{"compound": "tetragonal PdNi₄", "space_group": "I4/mmm", "method": "MEAM (force field)", "bulk modulus K [GPa]": 187}
{"compound": "tetragonal CaMgP", "space_group": "I4/mmm", "method": "LDA", "bulk modulus K [GPa]": 64}
{"compound": "hexagonal BaAuO₂", "space_group": "P6₃/mmc", "method": "PBEsol", "bulk modulus K [GPa]": 52}
{"compound": "tetragonal Ti₂Au", "space_group": "I4/mmm", "method": "PBEsol", "bulk modulus K [GPa]": 150}
{"compound": "MgPt2Ni", "space_group": "I4/mmm", "method": "SevenNet-l3i5 (machine-learned potential)", "bulk modulus K [GPa]": 173}
{"compound": "monoclinic La₂AuSi₂", "space_group": "C2/m", "method": "PET-OMAD-S (machine-learned potential)", "bulk modulus K [GPa]": 68}
{"compound": "Pb3ZnSTe3", "space_group": "Amm2", "method": "PET-OMat-S (machine-learned potential)", "bulk modulus K [GPa]": 29}
{"compound": "hexagonal YIr₃Al₂", "space_group": "P6/mmm", "method": "PBEsol", "bulk modulus K [GPa]": 191}
{"compound": "V4N5", "space_group": "I4/m", "method": "PET-MAD-S 1.6 (machine-learned potential)", "bulk modulus K [GPa]": 270}
{"compound": "orthorhombic BaTeI", "space_group": "Immm", "method": "SevenNet-0 (machine-learned potential)", "bulk modulus K [GPa]": 17}
{"compound": "trigonal Ge₂Bi₂Se₅", "space_group": "P3̄m1", "method": "LDA", "bulk modulus K [GPa]": 53}
{"compound": "Mg4IrPdIn2", "space_group": "P-6m2", "method": "MACE-MPA-0 (machine-learned potential)", "bulk modulus K [GPa]": 72}
{"compound": "orthorhombic HgZn₂S₃", "space_group": "Fdd2", "method": "Stillinger-Weber (force field)", "bulk modulus K [GPa]": 78}
{"compound": "monoclinic Sr₂Ni₂Pd₄Sn", "space_group": "C2", "method": "PBEsol", "bulk modulus K [GPa]": 101}
{"compound": "orthorhombic SrIn₅", "space_group": "Cmmm", "method": "PBEsol", "bulk modulus K [GPa]": 40}
{"compound": "tetragonal Ag₂CuInS₄", "space_group": "I4̄", "method": "PBEsol", "bulk modulus K [GPa]": 73}
{"compound": "hexagonal Pd₆Sn₂Si", "space_group": "P6̄2m", "method": "PET-MAD-S 1.6 (machine-learned potential)", "bulk modulus K [GPa]": 136}
{"compound": "Mg5S4Se", "space_group": "I4/mmm", "method": "PBEsol", "bulk modulus K [GPa]": 75}
{"compound": "tetragonal Zr₂RuZn", "space_group": "P4/mmm", "method": "PET-MAD-S 1.6 (machine-learned potential)", "bulk modulus K [GPa]": 117}
{"compound": "tetragonal CuCd₂GaS₄", "space_group": "I4̄2m", "method": "PET-OMat-S (machine-learned potential)", "bulk modulus K [GPa]": 62}
{"compound": "HfTiS4", "space_group": "Imma", "method": "MACE-MPA-0 (machine-learned potential)", "bulk modulus K [GPa]": 49}
{"compound": "orthorhombic Ru₃Co₂Rh₃", "space_group": "Pmm2", "method": "MACE-MPA-0 (machine-learned potential)", "bulk modulus K [GPa]": 264}
{"compound": "La8As5S3", "space_group": "R-3m", "method": "MACE-MPA-0 (machine-learned potential)", "bulk modulus K [GPa]": 70}
{"compound": "Tl3In2I5", "space_group": "C2/m", "method": "PBEsol", "bulk modulus K [GPa]": 18}